[r2SCAN] interstitial H in amorphous In2O3 (in cells of 150 atoms), charge -1, with H bonded to In at 1.75 Å, In at 2.03 Å, and 2.42 Å from the nearest O (remark: a learned potential made the glass; this method's wavenumbers just missed their lab check): maximum harmonic vibrational wavenumber of H = 1683 cm⁻¹, q_Bader(H) = -0.38 e